First-principles data

Compound & Case & Functional & Remark & Result \\
\hline
Br-covered Si(001)-2×1 & neutral S atom on Si's site, 2.36 nm² cell & r2SCAN+rVV10 & includes a rearrangement of the surface & ⟨d(S–host)⟩ for the bonds of S in the top atomic layer 2.33 Å; mean bond length of S to its host neighbors in the third layer below a dimer row 2.29 Å \\
clean (2×2)-reconstructed GaAs(111)B surface & neutral S atom on As's site, surface supercell of 1.66 nm² & r2SCAN+rVV10 & includes a rearrangement of the surface & mean length of the S atom's bonds to the host (in an adatom's place) 2.26 Å; mean length of the S atom's bonds to the host (in the top atomic layer (a site that bears an adatom)) 2.39 Å \\
GaN (000-1) surface, 2×2, Ga adatoms, otherwise adsorbate-free & neutral S atom on N's site, surface supercell of 1.05 nm² & r2SCAN+rVV10 & the polar slab has an unscreened field; the reference has a trapped carrier, so it depends on that one's depth & mean length of the S atom's bonds to the host (in the top atomic layer (a site that bears an adatom)) 2.41 Å; d̄(S–host), top layer, threefold site 2.26 Å; d$_{mean}$ of the S–host bonds, S in the 3rd atomic layer 2.34 Å; mean S-host bond length, fifth atomic layer 2.27 Å \\